PbCd4S5 (#44) was studied in mBJ, where its CBM effective mass equals 0.70 m0.
C20H16Br2 (#2) was studied in vdW-DF3-opt1, where its CBM effective mass equals 1.72 m0.
Na3TaS4 (#121) was studied in DFT-r2SCAN, where its CBM effective mass equals 1.13 m0.
Within LAK, SrGeS2 (P4/mmm) is found to have a CBM effective mass of 0.20 m0.
Within DFT-PBEsol, C4H6O2Se2 (P-1) (remark: doubtful) is found to have a CBM effective mass of 4.84 m0.
TiWO5 (Pmc21) (-0.75% uniaxial strain along [100]) was studied in DFT-PBEsol, where its CBM effective mass equals 0.99 m0.
Within DFT-PBEsol, Cs3Au2I (#12) (C2/m order) (remark: doubtful) is found to have a CBM effective mass of 1.02 m0.
Within DFT-PBEsol, CsHSb2MoO9 (P21/c) is found to have a CBM effective mass of 2.22 m0.
Within DFT-r2SCAN, Pb2CdSnS4 (#160) (remark: doubtful) is found to have a CBM effective mass of 0.20 m0.
C7H4Cl2O (#4) (-3% biaxial strain in the (001) plane) was studied in rVV10, where its CBM effective mass equals 2.98 m0.
Cs2FeSe2O6 (#166) was studied in DFT-r2SCAN (remark: doubtful), where its CBM effective mass equals 4.41 m0.
LiC2S2 (#12) was studied in DFT-PBEsol, where its CBM effective mass equals 0.53 m0.
Within DFT-HSE06, CuAgSbO3 (#7) (on the lattice of CuAgBiO3) is found to have a CBM effective mass of 1.25 m0.
Within rVV10, COSe (#160) (on the lattice of COS) (remark: doubtful) is found to have a CBM effective mass of 1.18 m0.
Within MGGAC, Na2InBiCl6 (#146) (on the lattice of Na2InBiBr6) (remark: doubtful) is found to have a CBM effective mass of 1.16 m0.
C2ClNO (#2) was studied in r²SCAN+rVV10, where its CBM effective mass equals 3.17 m0.